the initially clean (100) surface of MgO after 2.8 O per nm² have each been replaced by 2 Br (surface unit cell of 1.41 nm²) was studied in r2SCAN+rVV10 (remark: a rebuilt layer, which a real surface needn't reach; from a provisional projection), where its mean Br-Mg ICOHP for added Br bonded to 2 Mg equals -1.30 eV and its mean ICOBI per Br–Mg bond, added Br with 2 Mg neighbors equals 0.19.